[r²SCAN+rVV10] KTlSn2Br6 (space group R3): average Bader volume per K atom = 23.3 Å^3, average Bader volume per Tl atom = 35.4 Å^3, average Bader volume per Sn atom = 26.2 Å^3, average Bader volume per Br atom = 39.9 Å^3
[DFT (r2SCAN)] Mo5Pt3 (space group Cmmm): maximum ρλ over the transport axes = 13.9 ×10⁻¹⁶ Ω m²
[r²SCAN with spin–orbit coupling] Bi4In9Ga3S24 (space group Pm): r²SCAN bandgap including SOC = 1.90 eV
[DFT (r2SCAN)] YMg2Co9 (space group R-3m): avg. Bader charge (Y) = 1.66 e, avg. Bader charge (Mg) = 1.57 e, avg. Bader charge (Co) = -0.53 e